Computed values

According to CHGNet 0.3.0 (machine-learned potential), Ta₂O₅ [Cmmm, No. 65] (remark: doubtful) has a relative total energy (Pmm2 phase taken as zero) of -42.85 meV atom⁻¹.

According to PBE, IrAl3 [P-6m2] (remark: doubtful: it includes the strain energy of another functional's geometry) has a relative total energy (Pmm2 phase taken as zero) of 150.2 meV atom⁻¹.

At the PBE+U level, Pb₂ZrTiO₆ [R3m, No. 160] (remark: doubtful: it includes the strain energy of another functional's geometry) shows a relative total energy (Pmm2 phase taken as zero) of -7.84 meV atom⁻¹.

According to MACE-MPA-0 (machine-learned potential), Pb₂SnTiO₆ [Pm, No. 6] has a relative total energy (Pmm2 phase taken as zero) of 3.24 meV atom⁻¹.

At the revTPSS level, K₂TaNbS₆ [Fm3̄m, No. 225] (remark: doubtful: it includes the strain energy of another functional's geometry) shows a relative total energy (Pmm2 phase taken as zero) of 1.22 meV atom⁻¹.

At the PBEsol level, BaSrZr₂O₆ [Cmmm, No. 65] shows a relative total energy (Pmm2 phase taken as zero) of -6.17 meV atom⁻¹.

At the MACE-MPA-0 (machine-learned potential) level, MoRe₃ [P6̄m2, No. 187] shows a relative total energy (Pmm2 phase taken as zero) of -1.93 meV atom⁻¹.

At the rev-vdW-DF2 level, Pb2HfTiO6 [P4mm] (remark: doubtful: it includes the strain energy of another functional's geometry) shows a relative total energy (Pmm2 phase taken as zero) of -6.13 meV atom⁻¹.